[HSE06] monoclinic AgBSe2 in C2/m, no. 12: density of states within about 0.4 eV of the Fermi energy = 0.244 states/eV per atom
[MACE-MPA-0 (machine-learned potential)] tetragonal Ni6Ga4AlTl in I4/mmm, no. 139: wavenumber of the lowest-lying optical phonon at the Brillouin zone centre (negative if imaginary) = 56.65 cm⁻¹
[r2SCAN] tetragonal Mg2BeZnSe4 in I-42m, no. 121: volume per atom = 22.9 Å^3/atom
[HSE06] CsRbGeBr2Cl2 in I4mm: mass density = 3.358 g/cm3, average nearest-neighbour interatomic distance = 2.867 angstrom, unit-cell parameter a = 5.517 angstrom, unit-cell parameter c = 16.95 angstrom, average distance from Br to the nearest atom = 2.759 angstrom, average distance from Cl to the nearest atom = 2.687 angstrom